Relaxed structures from a DFT study of Mg on Al's site next to Mg on Al's site in Al2O3 (R-3c)

They can include metastable forms and reference structures, such as a clean host or a free molecule. Learned potentials proposed many of the starting structures, and made any amorphous part.

A periodic cell (Al74Mg2O114, net moment 2 μB), relaxed in DD-r2SCAN (32.2% exact exchange):
190
Lattice="4.7188 10.8976 -4.2966 7.0782 -9.5354 -4.2966 -11.797 -1.3622 -4.2966" pbc="T T T"
O -0.73 -1.471 -11.824
O 1.65 0.105 -11.804
O -0.913 1.362 -11.817
Al 0.001 -0.001 -10.983
Al -0.004 -2.729 -10.511
Al -2.36 1.367 -10.506
Al 2.366 1.368 -10.488
O -1.635 -5.338 -9.67
O -3.804 -4.088 -9.666
O 0.91 -4.089 -9.672
O -1.637 -2.836 -9.676
O 3.072 -2.837 -9.661
O -4.003 -1.252 -9.679
O 0.713 -1.255 -9.669
O -1.45 0.001 -9.675
O -4.003 1.252 -9.676
O 0.719 1.252 -9.665
O -1.633 2.833 -9.661
O -3.807 4.084 -9.668
O 0.911 4.087 -9.662
O -1.634 5.336 -9.67
O 5.435 -1.278 -9.62
O 3.232 0.031 -9.581
O 3.081 2.85 -9.643
O 5.407 1.346 -9.529
Al -4.716 -5.449 -8.835
Al 0.003 -5.449 -8.836
Al -2.36 -1.364 -8.846
Al 2.334 -1.37 -8.819
Al 7.068 -1.375 -8.838
Al -4.718 2.726 -8.834
Al -0.003 2.719 -8.828
Al -2.391 6.782 -8.822
Al 4.668 2.848 -8.743
Al -4.715 -8.169 -8.352
Al -2.354 -4.091 -8.364
Al 2.36 -4.087 -8.357
Al -4.718 0.002 -8.36
Al -0.004 0.001 -8.357
Al 9.426 -0.009 -8.374
Al -2.356 4.069 -8.353
Al -4.733 8.154 -8.361
Al 4.651 -0.038 -8.318
Al 2.324 4.096 -8.35
O 6.331 -0.077 -7.551
O -3.137 7.924 -7.558
O -0.939 -9.451 -7.497
O -3.098 -8.272 -7.506
O -5.441 -6.695 -7.517
O -0.723 -6.684 -7.523
O -3.272 -5.45 -7.523
O 1.446 -5.445 -7.523
O -5.441 -4.191 -7.519
O -0.723 -4.192 -7.523
O 3.998 -4.194 -7.521
O -3.075 -2.617 -7.541
O 1.629 -2.619 -7.517
O 6.356 -2.614 -7.503
O -5.633 -1.362 -7.525
O -0.914 -1.365 -7.527
O 3.782 -1.38 -7.489
O 8.514 -1.363 -7.511
O -3.08 -0.111 -7.534
O 1.617 -0.116 -7.494
O -5.445 1.465 -7.517
O -0.722 1.473 -7.523
O 3.982 1.487 -7.476
O 8.704 1.475 -7.534
O -3.275 2.714 -7.53
O 1.442 2.723 -7.511
O 6.155 2.732 -7.535
O -5.444 3.972 -7.522
O -0.719 3.969 -7.516
O 3.967 4.001 -7.49
O 8.727 3.992 -7.492
O -3.081 5.507 -7.511
O -7.809 5.555 -7.522
O 1.631 5.561 -7.517
O -5.65 6.797 -7.524
O -0.905 6.789 -7.526
Al -7.077 -6.803 -6.674
Al -2.355 -6.808 -6.686
Al 2.365 -6.807 -6.687
Al -4.703 -2.714 -6.722
Al -0.001 -2.724 -6.685
Al 4.717 -2.732 -6.672
Al 9.434 -2.724 -6.685
Al -7.081 1.368 -6.679
Al -2.354 1.361 -6.695
Al 2.344 1.36 -6.666
Al 7.076 1.367 -6.687
Al -4.718 5.446 -6.685
Al -0.006 5.439 -6.671
Al 4.719 5.461 -6.669
Mg -2.446 9.45 -6.719
Mg 2.445 -9.45 -6.17
Al -4.72 -5.461 -6.22
Al 0.005 -5.44 -6.218
Al 4.717 -5.446 -6.204
Al -7.077 -1.368 -6.202
Al -2.345 -1.36 -6.223
Al 2.353 -1.362 -6.194
Al 7.08 -1.368 -6.21
Al -9.435 2.724 -6.204
Al -4.718 2.732 -6.217
Al 0 2.723 -6.204
Al 4.702 2.713 -6.167
Al -2.366 6.807 -6.202
Al 2.354 6.807 -6.203
Al 7.076 6.802 -6.215
O 0.904 -6.79 -5.363
O 5.649 -6.797 -5.365
O -1.632 -5.562 -5.372
O 7.808 -5.556 -5.367
O 3.08 -5.507 -5.378
O -8.728 -3.992 -5.397
O -3.968 -4.001 -5.399
O 0.718 -3.97 -5.373
O 5.443 -3.972 -5.367
O -6.156 -2.732 -5.354
O -1.442 -2.724 -5.378
O 3.275 -2.714 -5.359
O -8.705 -1.476 -5.355
O -3.983 -1.487 -5.413
O 0.721 -1.473 -5.366
O 5.444 -1.466 -5.372
O -1.618 0.116 -5.395
O 3.079 0.11 -5.355
O -8.515 1.362 -5.378
O -3.783 1.379 -5.4
O 0.913 1.364 -5.362
O 5.632 1.362 -5.364
O -6.357 2.613 -5.386
O -1.63 2.618 -5.372
O -3.999 4.194 -5.368
O 0.722 4.191 -5.366
O 5.44 4.191 -5.37
O -1.447 5.444 -5.367
O 3.271 5.449 -5.366
O 0.722 6.684 -5.366
O 5.44 6.694 -5.372
O 3.097 8.272 -5.383
O 0.938 9.45 -5.392
O 3.136 -7.924 -5.331
O -6.332 0.076 -5.338
O 3.074 2.616 -5.348
Al -4.652 0.038 -4.571
Al 4.732 -8.155 -4.528
Al -2.325 -4.097 -4.539
Al 2.355 -4.07 -4.536
Al -9.427 0.008 -4.515
Al 0.003 -0.002 -4.532
Al 4.717 -0.003 -4.529
Al -2.361 4.087 -4.532
Al 2.353 4.091 -4.525
Al 4.714 8.168 -4.537
Al 2.39 -6.782 -4.067
Al -4.669 -2.848 -4.146
Al 0.002 -2.719 -4.061
Al 4.717 -2.726 -4.055
Al -7.069 1.374 -4.051
Al -2.335 1.369 -4.07
Al -0.004 5.448 -4.053
Al 4.715 5.448 -4.054
Al 2.359 1.363 -4.043
O -5.408 -1.346 -3.36
O -3.233 -0.031 -3.308
O -5.436 1.277 -3.269
O 1.633 -5.337 -3.219
O -0.912 -4.087 -3.227
O 3.806 -4.085 -3.221
O -3.082 -2.85 -3.246
O 1.632 -2.834 -3.228
O -0.72 -1.253 -3.224
O 4.002 -1.252 -3.213
O 1.449 -0.002 -3.214
O -0.714 1.254 -3.22
O 4.002 1.251 -3.21
O -3.073 2.837 -3.229
O 1.636 2.835 -3.213
O -0.911 4.089 -3.217
O 3.804 4.088 -3.223
O 1.634 5.337 -3.219
Al -2.367 -1.369 -2.401
Al 2.359 -1.368 -2.383
Al 0.003 2.728 -2.378
Al -0.002 0.001 -1.906
O 0.912 -1.363 -1.072
O -1.651 -0.105 -1.085
O 0.729 1.471 -1.065

A periodic cell (Al74Mg2O114, charge -1, net moment 1 μB), relaxed in DD-r2SCAN (32.2% exact exchange):
190
Lattice="4.7188 10.8976 -4.2966 7.0782 -9.5354 -4.2966 -11.797 -1.3622 -4.2966" pbc="T T T"
O -0.722 -1.474 -11.816
O 1.648 0.105 -11.809
O -0.912 1.363 -11.816
Al 0.006 0.002 -10.983
Al 0.001 -2.727 -10.509
Al -2.359 1.363 -10.512
Al 2.385 1.36 -10.498
O -1.638 -5.335 -9.667
O -3.804 -4.09 -9.661
O 0.912 -4.086 -9.669
O -1.633 -2.835 -9.67
O 3.075 -2.838 -9.66
O -3.999 -1.253 -9.676
O 0.722 -1.253 -9.669
O -1.445 0 -9.673
O -4.001 1.25 -9.676
O 0.727 1.252 -9.667
O -1.633 2.83 -9.664
O -3.806 4.079 -9.67
O 0.908 4.091 -9.661
O -1.637 5.331 -9.668
O 5.444 -1.276 -9.613
O 3.257 0.03 -9.603
O 3.078 2.853 -9.647
O 5.413 1.35 -9.506
Al -4.719 -5.448 -8.828
Al 0.002 -5.446 -8.833
Al -2.359 -1.364 -8.84
Al 2.349 -1.362 -8.828
Al 7.081 -1.367 -8.84
Al -4.718 2.722 -8.829
Al 0 2.718 -8.831
Al -2.376 6.795 -8.83
Al 4.662 2.845 -8.747
Al -4.72 -8.171 -8.353
Al -2.359 -4.087 -8.357
Al 2.359 -4.087 -8.355
Al -4.719 -0.003 -8.356
Al -0.001 0.002 -8.359
Al 9.435 -0.015 -8.367
Al -2.356 4.072 -8.352
Al 2.324 4.105 -8.352
Al -4.726 8.157 -8.36
Al 4.668 -0.039 -8.343
O -3.141 7.923 -7.559
O -0.953 -9.44 -7.512
O -3.107 -8.268 -7.507
O -5.442 -6.696 -7.517
O -0.729 -6.679 -7.524
O -3.273 -5.447 -7.517
O 1.445 -5.441 -7.517
O -5.439 -4.197 -7.523
O -0.724 -4.188 -7.521
O 3.998 -4.191 -7.521
O -3.078 -2.617 -7.535
O 1.631 -2.615 -7.518
O 6.361 -2.617 -7.5
O -5.634 -1.364 -7.528
O -0.911 -1.364 -7.529
O 3.787 -1.376 -7.494
O 8.524 -1.371 -7.495
O -3.076 -0.11 -7.539
O 1.622 -0.113 -7.502
O 6.339 -0.086 -7.538
O -5.444 1.47 -7.526
O -0.722 1.475 -7.526
O 3.98 1.485 -7.477
O 8.713 1.475 -7.522
O -3.273 2.712 -7.526
O 1.442 2.726 -7.514
O 6.153 2.727 -7.532
O -5.441 3.971 -7.522
O -0.719 3.973 -7.517
O 3.966 4 -7.491
O 8.725 3.988 -7.499
O -3.079 5.506 -7.512
O -7.803 5.551 -7.516
O 1.63 5.562 -7.513
O -5.645 6.795 -7.524
O -0.912 6.805 -7.519
Mg -2.351 9.466 -6.816
Al -7.075 -6.807 -6.676
Al -2.36 -6.808 -6.686
Al 2.362 -6.829 -6.688
Al -4.713 -2.719 -6.685
Al -0.001 -2.721 -6.683
Al 4.721 -2.73 -6.674
Al 9.439 -2.727 -6.678
Al -7.079 1.359 -6.677
Al -2.36 1.356 -6.687
Al 2.347 1.36 -6.671
Al 7.08 1.363 -6.686
Al -4.712 5.442 -6.685
Al -0.008 5.453 -6.676
Al 4.721 5.459 -6.67
Mg 2.423 -9.542 -6.228
Al -4.721 -5.445 -6.207
Al 0 -5.439 -6.215
Al 4.714 -5.45 -6.208
Al -7.07 -1.363 -6.196
Al -2.353 -1.358 -6.218
Al 2.356 -1.363 -6.2
Al 7.083 -1.369 -6.21
Al -9.437 2.726 -6.207
Al -4.718 2.716 -6.204
Al -0.002 2.727 -6.207
Al 4.704 2.709 -6.17
Al -2.362 6.824 -6.205
Al 2.361 6.817 -6.205
Al 7.08 6.8 -6.215
O 0.897 -6.786 -5.357
O 5.644 -6.802 -5.368
O -1.641 -5.553 -5.369
O 7.803 -5.553 -5.37
O 3.08 -5.519 -5.376
O -8.726 -3.994 -5.4
O -3.99 -3.982 -5.375
O 0.72 -3.969 -5.373
O 5.441 -3.976 -5.368
O -6.169 -2.746 -5.392
O -1.441 -2.721 -5.376
O 3.274 -2.719 -5.363
O -8.706 -1.473 -5.359
O -3.979 -1.48 -5.42
O 0.725 -1.472 -5.369
O 5.444 -1.469 -5.373
O -6.356 0.117 -5.384
O -1.608 0.116 -5.406
O 3.078 0.11 -5.362
O -8.529 1.373 -5.384
O -3.795 1.359 -5.389
O 0.915 1.365 -5.368
O 5.633 1.359 -5.365
O -6.365 2.629 -5.392
O -1.633 2.62 -5.374
O 3.073 2.618 -5.353
O -4 4.191 -5.367
O 0.722 4.193 -5.367
O 5.44 4.189 -5.372
O -1.447 5.448 -5.367
O 3.273 5.45 -5.366
O 0.728 6.685 -5.363
O 5.447 6.69 -5.37
O 3.12 8.265 -5.376
O 3.114 -7.962 -5.34
O 0.988 9.452 -5.34
Al 4.719 -8.168 -4.541
Al -2.356 -4.079 -4.533
Al 2.356 -4.076 -4.537
Al -9.425 0.015 -4.518
Al -4.699 -0.015 -4.51
Al 0.002 -0.001 -4.533
Al 4.716 -0.004 -4.526
Al -2.361 4.088 -4.533
Al 2.354 4.092 -4.528
Al 4.725 8.166 -4.535
Al 2.387 -6.796 -4.076
Al -4.71 -2.727 -4.071
Al -0.001 -2.723 -4.059
Al 4.719 -2.725 -4.054
Al -7.07 1.377 -4.061
Al -2.343 1.367 -4.071
Al 4.718 5.445 -4.052
Al -0.002 5.451 -4.056
Al 2.358 1.364 -4.048
O -5.358 -1.267 -3.32
O -3.18 -0.004 -3.296
O -5.449 1.304 -3.275
O 1.637 -5.342 -3.22
O -0.906 -4.093 -3.227
O 3.807 -4.088 -3.222
O -3.061 -2.85 -3.233
O 1.634 -2.837 -3.229
O -0.709 -1.253 -3.223
O 3.996 -1.252 -3.225
O 1.453 -0.002 -3.217
O -0.704 1.26 -3.228
O 3.995 1.251 -3.223
O -3.072 2.844 -3.228
O 1.634 2.838 -3.218
O -0.91 4.091 -3.219
O 3.804 4.086 -3.226
O 1.636 5.337 -3.219
Al -2.365 -1.357 -2.395
Al 2.364 -1.369 -2.384
Al 0.002 2.728 -2.381
Al 0.004 0.002 -1.909
O 0.919 -1.364 -1.072
O -1.626 -0.105 -1.074
O 0.731 1.474 -1.068

A periodic cell (Al74Mg2O114, net moment 2 μB), relaxed in r2SCAN:
190
Lattice="4.7594 10.9914 -4.332 7.1392 -9.6175 -4.332 -11.8986 -1.3739 -4.332" pbc="T T T"
O -0.729 -1.485 -11.916
O 1.658 0.11 -11.907
O -0.923 1.375 -11.915
Al 0.002 0.002 -11.074
Al 0.002 -2.75 -10.593
Al -2.378 1.38 -10.594
Al 2.389 1.383 -10.587
O -1.645 -2.86 -9.753
O -1.458 0.001 -9.755
O -4.035 1.262 -9.756
O -1.651 -5.382 -9.749
O -3.836 -4.124 -9.739
O 0.922 -4.122 -9.75
O 3.103 -2.861 -9.738
O -4.032 -1.264 -9.75
O 0.729 -1.263 -9.746
O 5.492 -1.292 -9.69
O 3.256 0.034 -9.68
O 0.725 1.266 -9.747
O -1.648 2.86 -9.742
O 3.089 2.878 -9.731
O -3.838 4.119 -9.748
O 0.914 4.128 -9.74
O -1.651 5.388 -9.745
O 5.414 1.32 -9.594
Al -4.758 -5.496 -8.907
Al 0.002 -5.491 -8.91
Al -2.375 -1.375 -8.918
Al 2.37 -1.381 -8.888
Al 7.138 -1.394 -8.904
Al -4.759 2.749 -8.908
Al -0.001 2.745 -8.904
Al 4.708 2.822 -8.856
Al -2.41 6.846 -8.884
Al -4.765 -8.237 -8.421
Al -2.374 -4.125 -8.428
Al 2.381 -4.124 -8.421
Al -4.759 0.001 -8.423
Al 0 0.004 -8.425
Al 4.732 -0.01 -8.405
Al 9.514 -0.015 -8.428
Al -2.377 4.108 -8.418
Al 2.352 4.129 -8.417
Al -4.764 8.233 -8.42
O -0.97 -9.523 -7.585
O -3.135 -8.336 -7.573
O -5.491 -6.748 -7.578
O -0.735 -6.738 -7.587
O -3.304 -5.491 -7.581
O 1.458 -5.493 -7.583
O -5.491 -4.22 -7.572
O -0.728 -4.226 -7.585
O 4.033 -4.229 -7.582
O -3.097 -2.639 -7.602
O 1.649 -2.639 -7.577
O 6.418 -2.646 -7.56
O -5.683 -1.373 -7.586
O -0.917 -1.374 -7.588
O 3.826 -1.376 -7.558
O 8.599 -1.383 -7.563
O -3.103 -0.11 -7.599
O 1.634 -0.115 -7.557
O 6.405 -0.103 -7.581
O -5.492 1.481 -7.583
O -0.73 1.486 -7.585
O 8.785 1.484 -7.59
O -3.304 2.738 -7.59
O 1.452 2.747 -7.574
O 6.221 2.747 -7.586
O -5.49 4.006 -7.587
O -0.727 4.006 -7.578
O 4.013 4.02 -7.566
O 8.8 4.023 -7.558
O -7.87 5.602 -7.582
O -3.106 5.562 -7.573
O 1.648 5.606 -7.578
O -5.691 6.858 -7.584
O -0.911 6.859 -7.585
O -3.152 8.013 -7.612
O 4.01 1.496 -7.527
Al 2.38 -6.884 -6.75
Al -4.737 -2.732 -6.769
Al -2.379 1.372 -6.751
Mg -2.4 9.581 -6.791
Al -7.14 -6.862 -6.732
Al -2.381 -6.862 -6.743
Al 9.522 -2.751 -6.738
Al 0.002 -2.748 -6.741
Al 4.76 -2.749 -6.735
Al -7.145 1.382 -6.741
Al 2.363 1.372 -6.723
Al 7.145 1.364 -6.736
Al -4.755 5.492 -6.74
Al -0.005 5.49 -6.73
Al 4.762 5.497 -6.734
Al -4.763 -5.497 -6.261
Al 0.004 -5.491 -6.265
Al 4.754 -5.493 -6.255
Al -7.146 -1.365 -6.259
Al -2.364 -1.373 -6.272
Al 7.144 -1.382 -6.254
Al -4.761 2.749 -6.26
Al -0.003 2.747 -6.254
Al -9.523 2.751 -6.257
Al 2.38 6.862 -6.252
Al 7.139 6.861 -6.263
Mg 2.399 -9.582 -6.204
Al 2.378 -1.372 -6.244
Al 4.736 2.731 -6.226
Al -2.381 6.884 -6.245
O -4.011 -1.496 -5.468
O 3.151 -8.013 -5.383
O 0.91 -6.859 -5.41
O 5.69 -6.859 -5.411
O -1.649 -5.606 -5.417
O 3.105 -5.563 -5.422
O 7.869 -5.602 -5.413
O -8.801 -4.023 -5.437
O -4.014 -4.021 -5.429
O 0.726 -4.006 -5.417
O 5.489 -4.006 -5.408
O -6.221 -2.747 -5.409
O -1.453 -2.747 -5.421
O 3.303 -2.738 -5.405
O -8.786 -1.485 -5.405
O 0.729 -1.486 -5.41
O 5.491 -1.482 -5.412
O -6.406 0.102 -5.414
O -1.635 0.114 -5.438
O 3.102 0.109 -5.396
O -8.6 1.383 -5.432
O -3.827 1.376 -5.437
O 0.916 1.374 -5.407
O 5.682 1.372 -5.409
O -6.419 2.645 -5.435
O -1.65 2.638 -5.419
O 3.096 2.638 -5.393
O -4.034 4.229 -5.413
O 0.727 4.226 -5.41
O 5.49 4.22 -5.423
O -1.459 5.493 -5.413
O 3.303 5.491 -5.415
O 0.734 6.737 -5.408
O 5.49 6.748 -5.417
O 3.134 8.336 -5.423
O 0.969 9.522 -5.411
Al 4.763 -8.233 -4.575
Al -2.353 -4.13 -4.578
Al 2.376 -4.108 -4.577
Al -9.515 0.015 -4.567
Al -4.733 0.009 -4.591
Al -0.001 -0.005 -4.57
Al 4.758 -0.001 -4.572
Al -2.382 4.123 -4.574
Al 2.373 4.125 -4.567
Al 4.764 8.236 -4.574
Al 2.41 -6.847 -4.111
Al -4.709 -2.823 -4.139
Al 0 -2.745 -4.091
Al 4.758 -2.749 -4.087
Al -7.139 1.394 -4.091
Al -2.371 1.38 -4.107
Al 2.374 1.375 -4.077
Al -0.003 5.491 -4.085
Al 4.757 5.495 -4.088
O -5.415 -1.321 -3.401
O -0.915 -4.129 -3.255
O -3.09 -2.879 -3.264
O 1.647 -2.861 -3.253
O -3.257 -0.034 -3.315
O -5.493 1.292 -3.305
O -3.104 2.861 -3.257
O 3.835 4.124 -3.256
O 1.65 -5.388 -3.25
O 3.837 -4.12 -3.247
O -0.726 -1.266 -3.248
O 4.034 -1.263 -3.239
O 1.457 -0.002 -3.241
O -0.73 1.262 -3.249
O 4.031 1.264 -3.245
O 1.644 2.859 -3.242
O -0.923 4.121 -3.246
O 1.65 5.382 -3.246
Al -2.39 -1.384 -2.408
Al 2.377 -1.381 -2.401
Al -0.003 2.75 -2.402
Al -0.003 -0.002 -1.921
O 0.922 -1.375 -1.08
O -1.659 -0.111 -1.088
O 0.728 1.485 -1.079

A periodic cell (Al74Mg2O114, charge +1, net moment 3 μB), relaxed in HSEsol:
190
Lattice="4.73 10.9236 -4.3021 7.0951 -9.5581 -4.3021 -11.8251 -1.3654 -4.3021" pbc="T T T"
O -0.727 -1.477 -11.84
O 1.633 0.114 -11.827
O -0.924 1.37 -11.831
Al -0.01 0.006 -10.994
Al -0.003 -2.721 -10.522
Al -2.368 1.372 -10.52
Al 2.363 1.38 -10.506
O 3.122 -2.767 -9.764
O -1.637 -5.345 -9.685
O -3.813 -4.098 -9.67
O 0.938 -4.079 -9.684
O -1.636 -2.843 -9.689
O -4.011 -1.257 -9.675
O 0.725 -1.249 -9.684
O -1.451 0.003 -9.687
O -4.015 1.253 -9.69
O 0.717 1.257 -9.678
O -1.641 2.844 -9.674
O 3.071 2.864 -9.663
O -3.812 4.101 -9.672
O 0.907 4.102 -9.674
O -1.639 5.344 -9.681
O 5.465 -1.276 -9.633
O 3.256 0.055 -9.597
O 5.432 1.347 -9.474
Al 0.002 -5.457 -8.852
Al -2.358 -1.365 -8.857
Al -4.727 -5.464 -8.849
Al 7.104 -1.384 -8.833
Al 2.352 -1.345 -8.829
Al -4.732 2.73 -8.848
Al -0.003 2.726 -8.841
Al 4.662 2.842 -8.781
Al -2.411 6.746 -8.847
Al -4.738 -8.184 -8.362
Al -2.353 -4.102 -8.377
Al -4.731 0.002 -8.36
Al -0.004 0.006 -8.365
Al 9.45 -0.01 -8.378
Al -2.359 4.069 -8.365
Al 2.329 4.103 -8.363
Al -4.844 8.205 -8.429
Al 2.355 -4.117 -8.349
Al 4.691 -0.01 -8.306
O -3.064 -2.622 -7.553
O 6.181 2.709 -7.565
O -3.2 8.003 -7.591
O -0.962 -9.474 -7.521
O -3.117 -8.286 -7.518
O -5.459 -6.699 -7.528
O -0.732 -6.696 -7.535
O -3.288 -5.453 -7.529
O 1.445 -5.468 -7.535
O -5.466 -4.182 -7.498
O -0.716 -4.201 -7.54
O 4.005 -4.192 -7.547
O 1.652 -2.623 -7.546
O 6.375 -2.629 -7.511
O -5.654 -1.374 -7.514
O -0.912 -1.365 -7.537
O 3.8 -1.374 -7.507
O 8.542 -1.372 -7.513
O -3.087 -0.112 -7.54
O 1.625 -0.116 -7.507
O 6.362 -0.107 -7.524
O -5.457 1.478 -7.53
O -0.728 1.479 -7.531
O 3.983 1.494 -7.469
O 8.727 1.476 -7.54
O -3.287 2.73 -7.531
O 1.437 2.731 -7.521
O -5.453 3.988 -7.536
O -0.727 3.982 -7.523
O 3.98 3.999 -7.506
O 8.74 3.999 -7.503
O -7.816 5.569 -7.529
O -3.081 5.567 -7.517
O 1.635 5.575 -7.532
O -5.658 6.825 -7.548
O -0.93 6.808 -7.514
Al -7.099 -6.823 -6.691
Al -2.368 -6.819 -6.698
Al 2.363 -6.84 -6.702
Al -4.675 -2.712 -6.745
Al 0.005 -2.729 -6.702
Al 4.731 -2.733 -6.681
Al 9.464 -2.731 -6.693
Al 7.106 1.35 -6.682
Al -7.097 1.377 -6.691
Al -2.365 1.364 -6.699
Al 2.342 1.364 -6.673
Al 0.018 5.434 -6.677
Al -4.734 5.469 -6.703
Al 4.729 5.465 -6.688
Mg -2.405 9.546 -6.683
Al -4.732 -5.472 -6.227
Al 0 -5.455 -6.226
Al 4.727 -5.462 -6.204
Al -2.347 -1.361 -6.226
Al 2.363 -1.362 -6.202
Al 7.098 -1.375 -6.208
Al -7.115 -1.342 -6.218
Al -9.462 2.733 -6.213
Al -4.731 2.742 -6.22
Al -0.005 2.723 -6.208
Al 4.697 2.709 -6.172
Al 2.364 6.819 -6.209
Al 7.086 6.812 -6.227
Mg 2.433 -9.493 -6.148
Al -2.274 6.786 -6.14
O 0.906 -6.81 -5.372
O 5.659 -6.814 -5.369
O -1.643 -5.573 -5.383
O 7.822 -5.569 -5.373
O 3.084 -5.519 -5.392
O -8.761 -3.997 -5.399
O -4.007 -3.996 -5.395
O 0.72 -3.978 -5.389
O 5.453 -3.978 -5.369
O -1.447 -2.733 -5.388
O 3.284 -2.718 -5.368
O -4.005 -1.503 -5.429
O 0.722 -1.481 -5.38
O 5.455 -1.475 -5.369
O -6.368 0.105 -5.374
O -1.631 0.115 -5.398
O 3.083 0.108 -5.357
O -8.542 1.375 -5.388
O -3.805 1.378 -5.399
O 0.912 1.362 -5.369
O 5.648 1.362 -5.366
O -6.373 2.632 -5.394
O -1.642 2.616 -5.377
O 3.073 2.617 -5.35
O -4.002 4.235 -5.38
O 0.727 4.194 -5.372
O 5.457 4.191 -5.392
O -1.428 5.426 -5.355
O 3.283 5.457 -5.376
O 0.724 6.689 -5.373
O 5.451 6.702 -5.382
O 3.102 8.286 -5.389
O 0.951 9.464 -5.384
O 3.145 -7.942 -5.349
O -6.249 -2.701 -5.257
O -8.742 -1.481 -5.348
Al -4.7 0.021 -4.572
Al 4.74 -8.179 -4.537
Al -2.334 -4.106 -4.548
Al 2.358 -4.079 -4.55
Al -9.464 0.033 -4.521
Al -0.004 -0.006 -4.544
Al 4.725 -0.004 -4.538
Al -2.365 4.078 -4.526
Al 2.361 4.097 -4.531
Al 4.707 8.17 -4.549
Al 2.399 -6.795 -4.09
Al -4.668 -2.84 -4.112
Al -0.006 -2.73 -4.071
Al 4.727 -2.732 -4.057
Al -7.098 1.383 -4.061
Al -2.359 1.358 -4.073
Al 4.727 5.457 -4.063
Al 2.356 1.368 -4.048
Al 0.006 5.45 -4.043
O -5.451 -1.357 -3.41
O -3.264 -0.05 -3.308
O -5.466 1.262 -3.269
O 1.639 -5.356 -3.228
O -0.915 -4.103 -3.235
O 3.809 -4.092 -3.221
O -3.079 -2.867 -3.243
O 1.632 -2.849 -3.238
O -0.727 -1.257 -3.234
O 4.012 -1.254 -3.203
O 1.447 -0.004 -3.218
O -0.727 1.252 -3.225
O 4.003 1.253 -3.215
O -3.089 2.844 -3.237
O 1.636 2.844 -3.217
O -0.921 4.094 -3.213
O 3.813 4.098 -3.232
O 1.644 5.348 -3.22
Al -2.377 -1.376 -2.399
Al 2.355 -1.381 -2.415
Al -0.001 2.73 -2.381
Al -0.018 0.006 -1.919
O 0.891 -1.375 -1.095
O -1.659 -0.11 -1.087
O 0.722 1.475 -1.07
